DFT results

SiHS [I4$_{1}$] / r2SCAN meta-GGA / theoretical bandgap 3.46 eV
Na$_{2}$PbS$_{2}$ [Pbcn] / r2SCAN+rVV10 / V/N 24.5 A^3/atom
ZrCu2Zn3P4 [P2/m] / r2SCAN meta-GGA / bulk modulus K 90 GPa
antimony(III) iodide (SbI$_{3}$) [R$\bar{3}$] / GGA-PBE / enthalpy of formation -0.36 eV per atom [observed: formation enthalpy -100 kJ/mol (298 K)]
LiCrO$_{3}$F [P6$_{3}$mc], wavelength: 1064 / crystal optics for second-harmonic generation (r2SCAN+rVV10's bands, shifted to HSE06's gap) / walk-off angle ρ for the best phase-matched direction at 1064 nm 5.3 deg / Δn at 1064 nm 0.126 / min. phase-matched λ$_{2ω}$ 333 nm
Nb$_{3}$Sb$_{2}$Te$_{5}$ [I$\bar{4}$3m] / HSE06 hybrid DFT / theoretical direct gap E$_{g}$^dir 1.49 eV
Lu$_{2}$YPt$_{2}$ [C2/m] / r2SCAN meta-GGA / enthalpy of formation -1.13 eV per atom
NaTl3Te4 [I422], element: Na / PBEsol, harmonic / PBEsol rms displacement of Na along one axis at 298 K 0.252 Å